DFT results

NbVF6 (#225) by DFT (PBE) → incompressibility 84 GPa
ScGeF5 (Ama2) by r²SCAN+rVV10 → incompressibility 35 GPa
BeAlB (#189) by DFT (PBE) → incompressibility 148 GPa
NaTlSeS2 (#36) by r²SCAN+rVV10 → incompressibility 29 GPa
Cs2Nb3Tc3Se6 (#174) by r²SCAN+rVV10 → incompressibility 35 GPa
Y3FeCrN5 (Imm2) by r2SCAN meta-GGA → incompressibility 177 GPa
La8(CN2)11I2 (#44) by r²SCAN+rVV10 → incompressibility 83 GPa
ReCoOsIr5 (#129) by r2SCAN meta-GGA → incompressibility 347 GPa
Mg2Hf5O12 (#2) by r2SCAN meta-GGA → incompressibility 181 GPa
FePa2O6 (#136) by r²SCAN+U → incompressibility 144 GPa
Ti2VMnOs4 (I4/mmm) by r2SCAN meta-GGA → incompressibility 272 GPa
UCoNi (#74) by r2SCAN meta-GGA → incompressibility 170 GPa
YOsIr (#74) by r2SCAN meta-GGA → incompressibility 217 GPa
NdIr2B2 (#70) by DFT (PBE) → incompressibility 192 GPa
CePtP (#194) by r2SCAN meta-GGA → incompressibility 115 GPa
NiZrF6 (R-3) by r2SCAN meta-GGA → incompressibility 14 GPa
Ra2HfWO6 (#127) by r²SCAN+U → incompressibility 170 GPa
C15 HfCo2 (Fd-3m) by r2SCAN meta-GGA → incompressibility 184 GPa; vs lab value: bulk modulus 167 GPa
YNi2 (#191) by r2SCAN meta-GGA → incompressibility 112 GPa
TbNiH3 (Cmcm) by DFT (PBE) → incompressibility 99 GPa
Li2Ti2WOF14 (#88) by r²SCAN+rVV10 → incompressibility 32 GPa
NaAlSi (#129) by r²SCAN+rVV10 → incompressibility 46 GPa
perovskite LaScO3 by DFT (PBE) → incompressibility 153 GPa
LiAl(CO3)2 (#148) by r2SCAN meta-GGA → incompressibility 88 GPa
Heusler GdAu2In by DFT (PBE) → incompressibility 83 GPa
K7Si3C32F21 (#1) by r²SCAN+rVV10 → incompressibility 63 GPa
NaBaBO3 (C2/m) by r2SCAN meta-GGA → incompressibility 73 GPa
NaPd2AlO6 (#8) by r²SCAN+rVV10 → incompressibility 72 GPa
Ti2Pd2In (#127) by r2SCAN meta-GGA → incompressibility 145 GPa
Ti2In (#164) by r2SCAN meta-GGA → incompressibility 104 GPa
YCuSe2 (#156) by r2SCAN meta-GGA → incompressibility 68 GPa
Li3ScCl6 (C2/m) by r2SCAN meta-GGA → incompressibility 22 GPa